crystal  case  theory  result
reactant complex (RC) of MoO2Cl2 + CH3C(O)OH → MoO2(CH3C(O)O)Cl + HCl, a gas-phase protolysis  spin multiplicity 1  ωB97X-D3(BJ)  Mo–Cl distance (bond broken in the reaction) 2.33 Å; Mayer bond index of the Mo-Cl bond that the reaction cleaves 0.83; H–O distance (bond broken in the reaction) 0.98 Å; Mayer bond index of the H-O bond that the reaction cleaves 0.90; Mo-O bond distance (bond that forms during the reaction) 2.38 Å; molybdenum-oxygen bond order from Mayer analysis for the bond that the reaction forms 0.20
post-reactive complex in the gas-phase abstraction reaction of MoOCl3 with SiCl3 to give MoOCl2 and SiCl4  triplet multiplicity  ωB97X-D3(BJ)  Mo–Cl distance (bond broken in the reaction) 2.72 Å; Mayer bond index of the Mo-Cl bond that the reaction cleaves 0.30; Si-Cl bond distance (bond that forms during the reaction) 2.07 Å; silicon-chlorine bond order from Mayer analysis for the bond that the reaction forms 1.04
gas-phase abstraction Mo((CH3)3CN)2Cl2 + SiCl3 → Mo((CH3)3CN)2Cl + SiCl4  -  ωB97X-D3(BJ)  R_Mo–Cl (reacting bond in reactant 1) 2.29 Å; Mayer bond order of the first reactant's reacting molybdenum–chlorine bond 0.93; Hirshfeld atomic charge on molybdenum in reactant 1 0.70 e
gas-phase ligand exchange between MoOCl4 and Ga(CH3)3 to form MoO(CH3)Cl3 and Ga(CH3)2Cl  -  ωB97X-D3(BJ)  R_Mo–Cl (reacting bond in reactant 1) 2.27 Å; Mayer bond order of the first reactant's reacting molybdenum–chlorine bond 1.09; Hirshfeld atomic charge on molybdenum in reactant 1 0.82 e; d(Ga–C) of the reacting bond in the second reactant 1.97 Å; Mayer's bond order for the reacting gallium-carbon bond in the second-listed reactant 1.03; Hirshfeld partial charge on the Ga atom of the second reactant 0.52 e
gas-phase reaction MoCl2F4 + HCl → MoCl3F3 + HF  -  ωB97X-D3(BJ)  length of the newly formed Mo–Cl bond in the first product 2.26 Å; Mayer bond index for the Mo-Cl bond formed in the first product 1.15; Hirshfeld atomic charge of molybdenum in product 1 0.92 e; r_H–F (new bond in product 2) 0.93 Å; BO_Mayer(H–F) of the new bond in product 2 0.97